First-principles data

InGaZnO₄ in the amorphous state, O atom (bonded to 1 In, 1 Ga and 1 Zn; to 1 In, 1 Ga and 2 Zn without the defect; 2.68 Å from the defect) at an O vacancy (charge +2; the missing O was bonded to 3 In and 1 Ga; nearest metals Ga at 2.1 Å, In at 2.3 Å, In at 2.4 Å, In at 2.5 Å and Zn at 3.1 Å)
functional: LAK on r2SCAN geometries
remark: such values missed their lab check; a learned potential made the glass; includes a lasting rearrangement of the glass
quadrupole coupling C_Q of ¹⁷O: 5.15 MHz

a-InGaZnO (In:Ga:Zn = 1:1:2), O atom (bonded to 1 Ga and 3 Zn at 1.88 to 2.15 Å), quenched, defect-free, sample ID 4
functional: HSE06 on r2SCAN geometries
remark: such values missed their lab check; a learned potential made the glass
quadrupole coupling C_Q of ¹⁷O: 2.66 MHz

a-InGaZnO (In:Ga:Zn = 1:1:4), O atom (bonded to 2 Ga and 2 Zn; 2.60 Å from the defect) at an O vacancy holding one H (charge -1; as H on metal; the missing O was bonded to 1 In, 1 Ga and 2 Zn; nearest metals Zn at 1.6 Å, In at 1.6 Å, Zn at 2.1 Å, Zn at 2.4 Å and Ga at 2.9 Å)
functional: HSE06 on r2SCAN geometries
remark: such values missed their lab check; a learned potential made the glass; it may ionize in a larger cell; metals trap two of the electrons, and in HSE06 such forms are almost never as stable as charge +1
quadrupole coupling C_Q of ¹⁷O: 3.40 MHz

a-InZnO (In:Zn = 1:1), O atom (bonded to 2 In and 2 Zn; 3.94 Å from the defect) at an O vacancy holding two H (charge +2; as one H on metal and a hydroxyl; the missing O was bonded to 4 In; nearest metals In at 2.0 Å, In at 2.1 Å, In at 2.4 Å, In at 2.6 Å and In at 3.5 Å)
functional: DFT-r2SCAN
remark: such values missed their lab check; a learned potential made the glass
quadrupole coupling C_Q of ¹⁷O: -2.38 MHz
field-gradient asymmetry η: 0.70

a-InGaZnO (In:Ga:Zn = 1:3:2), O atom (bonded to 2 Ga and 1 Zn; 2.88 Å from the defect) at an O vacancy holding one H (charge -1; as H on metal; the missing O was bonded to 2 In and 1 Ga; nearest metals Ga at 1.8 Å, In at 1.8 Å, In at 2.0 Å, Ga at 3.2 Å and Ga at 3.2 Å)
functional: HSE06 on r2SCAN geometries
remark: such values missed their lab check; a learned potential made the glass; it may ionize in a larger cell; metals trap two of the electrons, and in HSE06 such forms are almost never as stable as charge +1
quadrupole coupling C_Q of ¹⁷O: -4.52 MHz

amorphous In-Ga-Zn oxide (In:Ga:Zn = 4:2:3), O atom (bonded to 1 In and 2 Ga; 3.24 Å from the defect) at interstitial H (charge +1; as a hydroxyl; nearest metals Zn at 2.4 Å, In at 2.5 Å, Zn at 2.6 Å, In at 2.7 Å and Ga at 3.0 Å)
functional: DFT-r2SCAN
remark: such values missed their lab check; a learned potential made the glass
quadrupole coupling C_Q of ¹⁷O: 5.06 MHz
field-gradient asymmetry η: 0.08